According to r²SCAN, trigonal Ti4Hg2ON (P-3m1, No. 164) has a net magnetic moment of 0.00 μB/atom.
According to r²SCAN, KCu4S3 (P4/mmm) has a net magnetic moment of 0.00 μB/atom.
According to r²SCAN, cubic Co2RuGa (Fm-3m, No. 225) has a net magnetic moment of 1.21 μB/atom.
According to r²SCAN+U, monoclinic Cr4Ti2O9 (Cc, No. 9) has a net magnetic moment of 0.00 μB/atom.
According to r²SCAN, cubic CdSc2O4 (Fd-3m, No. 227) has a net magnetic moment of 0.00 μB/atom.
According to r²SCAN, tetragonal GdSF (P4/nmm, No. 129) has a net magnetic moment of 0.00 μB/atom.
At the HSE06 level, trigonal CaGe4O9 (P321, No. 150) shows a net magnetic moment of 0.00 μB/atom.
According to r²SCAN, hexagonal CaCuP (P63/mmc, No. 194) has a net magnetic moment of 0.00 μB/atom.
According to r²SCAN+U, monoclinic Ba3MnSb2O9 (C2/c, No. 15) has a net magnetic moment of 0.00 μB/atom.
At the r²SCAN+U level, monoclinic ScMoO2 (C2/c, No. 15) shows a net magnetic moment of 0.00 μB/atom.
According to r²SCAN, cubic Ti3H4 (Fd-3m, No. 227) has a net magnetic moment of 0.00 μB/atom.
At the r²SCAN+U level, GeVO(PO4) (P-1) shows a net magnetic moment of 0.00 μB/atom.
According to r²SCAN, Y12Cu5Bi (Immm) has a net magnetic moment of 0.00 μB/atom.
According to r²SCAN, hexagonal Zr5CuBi3 (P63/mcm, No. 193) has a net magnetic moment of 0.00 μB/atom.
At the PBE0 level, Ca2SnO4 (Pbam) shows a net magnetic moment of 0.00 μB/atom.
At the r²SCAN level, BaGa4O7 (C2/c) shows a net magnetic moment of 0.00 μB/atom.